First-principles data

Crystal  Symmetry  Functional  Remark  Enthalpy of formation [eV atom⁻¹]
Ge3SO6  P21/m  MACE-MPA-0 (machine-learned potential)  doubtful: it includes the strain energy of another functional's geometry  -1.31